monoclinic AgTlRbBr6 (space group No. 5); r²SCAN+rVV10; total magnetic moment per atom 0.00 Bohr magnetons per atom
monoclinic Ti2CuBa3O8 (space group No. 12); DFT (r2SCAN); total magnetic moment per atom 0.07 Bohr magnetons per atom
V2NiPd9 (space group P4/mmm); DFT (r2SCAN); total magnetic moment per atom 0.00 Bohr magnetons per atom
tetragonal AlTi2HfN (space group No. 123); DFT (r2SCAN); total magnetic moment per atom 0.00 Bohr magnetons per atom
tetragonal Sn4ZnMo (space group No. 140); DFT (r2SCAN); total magnetic moment per atom 0.06 Bohr magnetons per atom
monoclinic MnLaBaTe4 (space group No. 11); r²SCAN+rVV10; total magnetic moment per atom 0.00 Bohr magnetons per atom
FeCo2Al8 (space group Immm); DFT (r2SCAN); total magnetic moment per atom 0.00 Bohr magnetons per atom
monoclinic Pt5Pd2Ni5 (space group No. 12); DFT (r2SCAN); total magnetic moment per atom 0.60 Bohr magnetons per atom
tetragonal FeCuCl4 (space group No. 112); r²SCAN+U+rVV10; total magnetic moment per atom 0.00 Bohr magnetons per atom
orthorhombic AlMn2YSr2O7 (space group No. 46); r²SCAN+U; total magnetic moment per atom 0.00 Bohr magnetons per atom
monoclinic OsNi2Li3O6 (space group No. 12); r²SCAN+U; total magnetic moment per atom 0.00 Bohr magnetons per atom
orthorhombic PdNiNaO4 (space group No. 74); r²SCAN+U; total magnetic moment per atom 0.14 Bohr magnetons per atom